Computed values

According to vdW-DF3-opt1, the (001) surface of Ca2Pd2Au3 in C2/m (12.8 Å film) has a work function φ of 4.67 eV.

At the optB88-vdW level, a thin (100)-oriented layer of SrCuO2 (about 9 Å thick, with Co for the outermost Cu) shows a work function φ of 2.01 eV.

At the r2SCAN level, the (010) surface of V2Ti2O7 in P-1 (15.0 Å film) shows a largest atomic spin magnetic moment of 1.610 μ_B.

According to HSE06, a manganese substitutional on germanium in wurtzite-derived MgGeN2 (1 in 8) (remark: doubtful: it includes the strain energy of another functional's geometry) has a substitution energy E_sub of 1.96 eV.

At the PBEsol level, K5PtAuO2 in P4/mmm shows a VRH shear modulus G of 12.79 GPa, a VRH Young's modulus of 32.65 GPa, an elastic stiffness c11 of 49.21 GPa and an elastic stiffness c12 of 5.92 GPa.

According to r2SCAN+rVV10, a nickel substitutional on zinc (next to 4 Ir and 4 Zn) in TaIrZn2 in F-43m (1 in 16) has a substitution energy E_sub of 0.98 eV.

At the PBEsol level, CaTi2InGa3 in Fmm2 shows a formation energy from the elements of -0.42 eV/atom.

According to HSE06, an iodine substitutional on tellurium (site 2 of 2) in Ge6SSe3Te2 in P3m1 (1 in 6) has a computed largest spacing between adjacent energy levels near the Fermi level of 0.662 eV and a computed HOMO-LUMO gap of 0.000 eV.

At the PET-MAD-S 1.6 (machine-learned potential) level, Sc3Ru2Al in P4/mmm shows a B0 of 107 GPa.

At the r2SCAN+SOC level, a neutral molybdenum vacancy defect (site 1 of 2) in a sheet of MoReS4 (36-atom cell) (remark: doubtful: a missing or small moment may come from starting with too little spin, or none) shows a work function φ of 5.05 eV.

According to HSE06, the (001) surface of BiGaO3 in P21/c (7.5 Å film) has a mean nearest-neighbour (NN) spacing of 1.926 Å, a film thickness measured between the outermost atomic centers of 6.298 Å and a minimum nearest-neighbour distance of 1.824 Å.

According to r2SCAN+SOC, Hf2PtAu in P2_1/m (remark: doubtful: it includes the strain energy of another functional's geometry) has a formation energy from the elements of -0.91 eV/atom.

According to PBEsol, an iron substitutional on aluminum in cubic AlSb (1 in 27) (remark: doubtful: the moment doesn't fit the electron count, so bands are partly filled on this k-mesh) has a cell spin magnetic moment of 4.25 μ_B and a largest atomic spin magnetic moment of 3.156 μ_B.

According to MS1, a thin (100)-oriented layer of CsVS3 (about 10 Å thick (on the ordered crystal's own axes), with O for the outermost S) has a largest atomic spin magnetic moment of 1.166 μ_B.

According to r2SCAN+SOC, Pb substituting for Al (site 1 of 3) in Ag4Al3 in I4mm (1 in 15) (remark: doubtful) has a substitution energy E_sub of 1.12 eV.

According to PBEsol, Hf3Ga3Al4Tl2 in F222 has a density of states within about 0.4 eV of the Fermi energy of 0.294 states/eV per atom and an energy of mixing ΔE_mix (reference states: HfGaAl2 and HfGaTl2, both in space group I4/mmm) of 9.851 meV atom⁻¹.

According to r2SCAN-L, Nb5Ru3 in P4/mmm has a density of states within about 0.2 eV of the Fermi energy of 1.169 states/eV per atom.

According to HSE06, a neutral palladium vacancy defect (8-fold site) in Pd2Te3 in R-3 (40-atom cell, Pd-rich) (remark: doubtful: it includes the strain energy of another functional's geometry) has an energy of formation of 0.74 eV.

According to HISS, the (11-20) surface of CuGaSn in R-3m (10.7 Å film) has a work function φ of 4.46 eV.

According to PET-OMat-S (machine-learned potential), Nb3V5 in Cmmm has a formation energy from the elements of 0.04 eV/atom.

At the TASK level, a gallium substitutional on zinc (next to 7 Ag, 2 Au and 3 Zn) in Au2Ag5Zn4 in C2/m (1 in 12) shows a density of states within about 0.4 eV of the Fermi energy of 0.208 states/eV per atom.

In the lab, BaO (Fm-3m) shows a band gap of 3.8 eV (cubic, 300 K). According to DD-r2SCANH, NaCl-type BaO has a computed largest spacing between adjacent energy levels near the Fermi level of 4.154 eV and a computed HOMO-LUMO gap of 4.154 eV.

According to HSE06, the (0001) surface of Ni3Al in P63/mmc (8.1 Å film) (remark: doubtful: it includes the strain energy of another functional's geometry) has an E_surf of 1.72 J m-2.

At the r2SCAN level, a phosphorus substitutional on carbon (site 1 of 4) in Ge7Si5C4 in P1 (1 in 8) shows an a-axis lattice constant of 3.607 Å, a unit-cell parameter b of 6.294 Å, a lattice parameter c of 12.25 Å, a mean shortest interatomic distance from the doping site of 1.902 Å and a relative change in volume per atom of 3.984 %.

According to TM, a carbon substitutional on phosphorus (site 1 of 3) in Ga6Al2N5P3 in Pm (1 in 6) (remark: doubtful: it includes the strain energy of another functional's geometry) has a substitution energy E_sub of 1.32 eV.

According to r2SCAN+D3(BJ), a neutral potassium vacancy defect (site 2 of 2) in K2NaSbO4 in I-4 (32-atom cell, from the pure elements) has an energy of formation of 4.91 eV.

According to r2SCAN, a neutral tin self-interstitial in Pb4SnS4Se in C2/m (30-atom cell) has a computed HOMO-LUMO gap of 0.104 eV.

At the r2SCAN+D4 level, the (100) surface of Hg3STe2 in Imm2 (11.2 Å film) shows an E_surf of 0.24 J m-2.

At the rev-vdW-DF2 level, Ta2Au in Fmmm shows a density of states within about 0.2 eV of the Fermi energy of 0.627 states/eV per atom and an average Fermi velocity of 4.974 10⁵ m/s.

According to PBEsol, a neutral titanium vacancy defect in ZrTi2In5 in I4/mmm (32-atom cell, from the pure elements) has an energy of formation of 1.14 eV.

According to HSE06, NbCu2 in P6_3/mmc (remark: doubtful: it includes the strain energy of another functional's geometry) has a formation energy from the elements of 0.19 eV/atom.

At the HSE06 level, a thin (010)-oriented layer of LaIrAl (about 8 Å thick (on the ordered crystal's own axes), with Sb for the outermost Al) shows a work function φ of 3.40 eV.